| crystal | space group | system | method | remark | change in the rigid work of separation per Cu atom (from the pure crystal's) [eV] | peak traction (in rigid separation, estimated at r2SCAN's peak opening) [GPa] | relative change in the peak traction (from the pure crystal's, estimated at r2SCAN's peak opening) [%] |
|---|---|---|---|---|---|---|---|
| Ru | P63/mmc | cleavage through a sheet of Cu on Ru sites in the (0001) plane, 7.9 Cu per nm² or 1 per 2 primitive cells of the plane, neutral cell, cut between atomic planes 2.13 Å apart | RPBE on rescaled r2SCAN geometries | not checked against measurements; may be of another magnetic state | -0.85 | 28.2 | -19.2 |